Calculated properties

bare rutile TiO2(110), ordered monolayer of the sulfonic acid C10H5F17O3S (R-SO3H → RSO3* + H*, R = 1H,1H,2H,2H-perfluorodecyl, H* on a surface anion), 2.09 molecules per nm², 2 per cell | r²SCAN+rVV10 on rev-vdW-DF2 geometries (remark: this kind of calculation missed its lab check; sensitive to the slab's thickness; such changes were mostly too negative) | work function change upon coating (vacuum level shift, no band bending): -0.07 eV
unmodified iridium (111), ordered monolayer of the sulfonic acid C4H10O3S (R-SO3H → RSO3* + ½ H2, R = butyl), 4.49 molecules per nm², 2 per cell | BEEF-vdW on rev-vdW-DF2 geometries (remark: this kind of calculation missed its lab check; such changes were mostly too negative) | work function shift relative to the uncoated surface: -1.50 eV
unfunctionalized TiN(100), ordered monolayer of the carboxylic acid C12H25NO2 (R-COOH → RCOO* + ½ H2, R = 11-aminoundecyl), 3.2 molecules per nm², 2 per cell | r²SCAN+rVV10 on rev-vdW-DF2 geometries (remark: this kind of calculation missed its lab check; such changes were mostly too negative) | work function shift relative to the uncoated surface: 0.41 eV
bare Rh(111), ordered monolayer of the phosphonic acid C12H11O3P (R-PO(OH)2 → RPO3H* + ½ H2, R = biphenyl-4-yl), 4.6 molecules per nm², 2 per cell | r²SCAN+rVV10 on rev-vdW-DF2 geometries (remark: this kind of calculation missed its lab check; such changes were mostly too negative) | work function shift relative to the uncoated surface: -2.11 eV